bixbyite indium(III) oxide, In vacancy defect, charge -2, spin 1/2, on the In site with 6 O at a mean 2.19 Å, about C1 symmetry, nucleus: In with 6 O at 2.09 to 2.28 Å, 4.91 Å from the atom with the most spin by PBEsol on HSE06 geometries (remark: this charge is never the stable one) -> quadrupole coupling eQVzz/h of ¹¹⁵In -132 MHz, net spin on the atom (in its Voronoi cell) -0.001 electrons
InGaZnO4 (space group P2/m), vacancy of Ga, Ga and Zn ordered in rows, charge -2, spin 1/2, about Cs symmetry, nucleus: In with 6 O at 2.10 to 2.25 Å, 3.49 Å from the atom with the most spin by PBEsol on HSE06 geometries (remark: this charge is never the stable one; a lower, rearranged state exists; the state is in doubt) -> quadrupole coupling eQVzz/h of ¹¹⁵In 190 MHz, net spin on the atom (in its Voronoi cell) -0.001 electrons